O6 Si2 Ti1 (C222, #21) / HSEsol / calculated electronic band gap: 6.0 eV